Formula	Symmetry	System	Theory	Remark	Result
one In atom on free-standing pristine monolayer h-BN, at 2% biaxial tension	-	-	RPBE on r²SCAN+rVV10 geometries	not checked against measurements	ΔE‡ for passage through the sheet, relative to the landing site 8.91 eV
diamond(111), with one H on each top C atom, after adsorbing 4.6 H per nm²	-	removal of one surface atom as CH4(g), 0.88 nm² cell	RPBE//r²SCAN+rVV10	not checked against measurements; a rebuilt layer, which a real surface needn't reach; an upper bound	removal energy at the easiest site found, with any ligands taken from the surface 1.39 eV
reaction Ni(dmap)2* + H* → Ni(dmap)* + Hdmap* on Ni/Si-terminated NiSi(111) precovered with 2.6 H per nm²	-	1.54 nm² cell, Hdmap: 1-dimethylamino-2-propanol, dmap: 1-dimethylamino-2-propoxide	optB88-vdW//rev-vdW-DF2	the same calculation in rev-vdW-DF2 missed its lab check on clean surfaces' barriers; the layer rearranges into a higher form than its reference, and a lower one may exist; the barrier may be far too high, as the path may not begin at the reactant's lowest pose; the barrier may be too low, as DFT didn't follow the whole path	barrier height from the separately adsorbed reactants 2.44 eV
wurtzite AlN	P63mc, #186	pair made of a substitutional Hf impurity at the Al site and a substitutional Zr impurity at the Al site (HfAl–ZrAl), charge +1, spin 1/2, about C1 symmetry, nucleus: Al with 4 N at 1.86 to 1.90 Å, 3.15 Å from the atom with the most spin	hybrid DFT (HSE06)	the isotropic part lacks core polarization	isotropic component of the aluminum-27 hyperfine interaction 12.7 MHz; ²⁷Al anisotropic hyperfine constant b (A∥ = a + 2b) 0.78 MHz
Al(CH3)ClF* → Al(CH3)F* + Cl* step on Al-terminated D0₂₃-ZrAl3(110)	-	-	harmonic transition-state theory on r²SCAN+rVV10//rev-vdW-DF2	the same calculation in rev-vdW-DF2 missed its lab check on barriers	decadic logarithm of the forward rate coefficient in s⁻¹ at 200 °C 10.9; decadic logarithm of the forward rate coefficient in s⁻¹ at 300 °C 11.2; decadic logarithm of the forward rate coefficient in s⁻¹ at 400 °C 11.5; log10 of the reverse rate constant in s⁻¹ at 300 °C, per site at unit coverages 11.6; log10 of the reactive sticking probability at 300 °C 0.0
HfF4 (-111) surface	-	reaction Hf(C2H5)2* + 2 F* → Hf vacancy + HfF2(C2H5)2(g) at a top Hf atom (originally bonded to 6 F), A = 1.78 nm² per surface cell	r²SCAN+rVV10	not checked against measurements	E_des of the etch product 3.00 eV
HCN* → CN* + H* on Ir(111) at a CN precoverage of 6.8 nm⁻²	-	lateral cell area: 1.03 nm²	RPBE//rev-vdW-DF2	the layer rearranges into a higher form than its reference, and a lower one may exist; the barrier may be too high, as the path starts above the reactants' lowest state; the search may have missed a lower arrangement of the layer	reverse activation barrier from the separately adsorbed products 0.40 eV
clean m-HfO2(001)	-	C atom (bonded to H and 2 O, and to O of the surface) of intact adsorbed HCOOH, θ = 0.95 nm⁻²	r²SCAN ΔSCF on r²SCAN+rVV10 geometries	its lab check passed, but had no case like this; the surface is metastable, as it has a lower form; at best metastable, as a reacted form is lower; a bond of the surface opens	C 1s core-level binding energy (CLBE, from the surface's pre-adsorption vacuum level, aligned to one measured peak) 295.21 eV
near-interface V_Ga, fully strained (pseudomorphic) In0.5Ga0.5As on InP(001)	-	5.2 Å inside the In0.5Ga0.5As layer from interface no. 1, 4-fold As coordination	HISS	one site in one model; shallow levels aren't counted; the defect moves or rebonds away from this site	stable defect charge at E_F − E_V = 0, with E_V that of In0.5Ga0.5As 3 e; favored charge state under n-type-limit conditions, E_F = E_C of In0.5Ga0.5As -3 e
MgZn7Se8	F-43m	Ni on Mg's site, an ordered alloy, with the pure elements as reservoirs	rev-vdW-DF2 with HSE06 band edges	not checked against measurements	formation energy ΔE_f with the Fermi level at the center of the bandgap 2.83 eV; favoured charge state with the Fermi energy at the middle of the band gap 0.00 e
SiBrCH3 adsorbed on the TiSi2 (131) facet terminated by silicon and titanium (C54 structure, a axis shortest, c axis longest)	-	-	rev-vdW-DF2	some starts fell apart, so it may be short-lived	adsorbate net charge from Bader charge analysis -0.45 e; ΔΦ (after minus before adsorption) at one adsorbate per 1.11 nm² -0.15 eV; wavenumber of the stiffest harmonic adsorbate mode 3037 cm-1
extra Be atom in porous organosilicate dielectric (SiCOH) with 2 CH3 : 3 Si	-	ground-state site in each structural model, averaged over models	HSE06 on r²SCAN geometries	not checked against measurements; the glass is a bond-switching model	transition level (2+/0) above E_v 3.14 eV
Q³ α-cristobalite SiO2(101) surface (4.9 SiOH nm⁻²)	-	band of the Zn-O stretch of OH bonded to Zn (mixed with the Zn-O stretch of O bonded to Si and Zn; one mode per cell) at the reacting site before the step Zn-O-H* + HfCl4 → Zn-O-HfCl3* + HCl (earlier: ZnMe2 binds at O-H and loses Me as CH4, then H2O replaces the grafted group's Me with OH, releasing CH4), A_cell = 1.6 nm²	r²SCAN+rVV10	-	mean length of the bonds involved in the stretch 1.807 Å; Cartesian interatomic force constant along the bond 17.8 eV/Å²
amorphous gallium zinc oxide with an atomic Ga:Zn ratio of 2:1	-	Ga atom (with a share of the trapped electrons; neighbours O at 1.88, 1.91 and 2.04 Å; nearest metal Zn at 2.37 Å; 5.64 Å from the defect) at interstitial H (charge -1; as a hydroxyl; nearest metals Ga at 2.4 Å, Ga at 2.4 Å, Ga at 2.6 Å, Ga at 2.9 Å and Ga at 3.0 Å)	LAK ΔSCF on r²SCAN geometries	not checked against measurements; a learned potential made the glass; metals trap two of the electrons; includes a lasting rearrangement of the glass; without the cell's charged background, about 0.2 eV higher per unit of positive charge	core-electron binding energy shift ΔCEBE of Ga 2p from the Ga mean in the defect-free film -0.65 eV
amorphous gallium zinc oxide with an atomic Ga:Zn ratio of 5:1	-	Zn atom (neighbours O at 1.99, 2.01, 2.04, 2.06 and 2.36 Å; nearest metal Ga at 2.97 Å; 3.09 Å from the defect) at interstitial H (charge +1; as a hydroxyl; nearest metals Ga at 2.4 Å, Ga at 2.4 Å, Ga at 2.5 Å, Ga at 2.9 Å and Zn at 3.1 Å)	r²SCAN ΔSCF	not checked against measurements; a learned potential made the glass; without the cell's charged background, about 0.2 eV higher per unit of positive charge	core-electron binding energy shift ΔCEBE of Zn 2p from the Zn mean in the defect-free film 0.21 eV
alpha-Al2O3	R-3c	Re on Al's site, charge +1, 3 unpaired electrons	PBEsol (partly with r²SCAN force constants) + T-matrix	not checked against measurements; the defect's scattering is probably a little low; a charged defect's resonance can depend on the cell's size; leaves out scattering by the defect's spin or reorientation	first (lowest) phonon-scattering resonance frequency, from phase shifts, whether sharp or broad 4.1 THz
gas-phase oxidative addition Rh(EtCp)(CO) + CH3OH → RhH(CH3O)(EtCp)(CO)	-	-	ωB97X-D3(BJ)	-	S(TS) − S(separated reactants) at 298 K and 1 bar on the singlet spin surface -179.0 J/(mol K); ΔE_ZPE (singlet TS minus separated reactants) -3.5 kJ mol⁻¹
gaseous V(SiCl3)Cl3	-	-	ωB97M-V//ωB97X-D3(BJ)	-	multiplicity of the electronic ground state 2
aqueous cleavage of the Ga-O bond of Ga(OH)2(H2O)-OZn(OH)(H2O)2 (a cluster model of an oxide of In, Ga, Zn or Sn, such as IGZO or ITO) by acid hydrolysis with H3O⁺	-	1 M etchant, +3 explicit H2O, hydrolytic cleavage	LC-ωPBE-D3(BJ)/SMD//B3LYP-D4	this method missed its lab check; includes the metal's uptake of water; the metal may hold too few waters; forms with a further bridge, which can be much lower, were left out	Gibbs free energy of association of the separated reactants into the reactant complex at 25 °C -47.9 kJ mol⁻¹; free-energy level of the transition state relative to the separated reactants, Ga-O bond making with Ga-O scission and H transfer, 25 °C 23.9 kJ mol⁻¹; ΔG of the product complex vs. separated reactants (25 °C) -34.2 kJ mol⁻¹
ferroelectric Pca2_1 Hf0.5Zr0.5O2(111) film sandwiched between Ru(0001) electrodes under short-circuit conditions	-	6 cation planes thick, ordered alloy, hcp Ru strained to fit the film, abrupt single-domain model, polarization counted from cubic fluorite, with Hf in place of all the outermost cations at its top interface, polarized away from the top interface	HSE06 band edges on the r²SCAN+rVV10 line-up	this method missed its lab check	Schottky barrier for electrons Φ_Bn (P away from the contact) 2.18 eV; electron injection barrier at the electrode to which the polarization points 2.46 eV; E_F − E_V at the interface that the polarisation points away from 3.57 eV; hole SBH at the interface on the head side of the polarization vector 3.28 eV
Zn2SnO4	P4122	interstitial Cu	hybrid DFT (HSE06)	a lower state may be missing; less sure for a partly filled d or f shell; the host's gap may be too narrow; this method missed its lab check	double donor level (2+/+) above E_v 1.90 eV; double donor level (2+/+) below E_c 1.41 eV
one Pb atom on free-standing monolayer 1T-HfS2 with two S vacancies, one in each face and as close as they can be	-	where it lands	r²SCAN+rVV10	the spin state depends on the k-mesh	Hirshfeld magnetic moment of Pb 0.03 Bohr magnetons; net magnetic moment (spin) 0.0 Bohr magnetons
Ge on Ga's site with added H near the interface of Al2O3 on GaN(0001)	-	3.5 Å inside GaN from interface 1, Al2O3/GaN on the (0001) Ga face	HISS	one site in one model; not checked against measurements	E_b(H) at constant q = +1 (vs. free H atom, E_b > 0 means bound) -0.33 eV; hydrogen binding energy referenced to the isolated atom in the n-type limit (Fermi energy at the CBM of GaN, positive if favorable) 1.62 eV
the gas-phase silylation ZrF4 + Si2Cl6 → Zr(SiCl3)F3 + SiCl3F	-	-	ωB97X-D3(BJ)	-	Zr–F interatomic distance for the bond that reacts in the first reactant 1.90 Å; Mayer bond order of the reacting Zr-F bond in the first reactant 0.92; atomic charge of Zr in the first reactant from Hirshfeld population analysis 1.06 e; length of the reacting Si–Si bond in the second reactant 2.31 Å; Mayer bond order (MBO) of the second reactant's reacting Si–Si bond 0.90; Hirshfeld stockholder charge on the Si atom where the second reactant reacts 0.24 e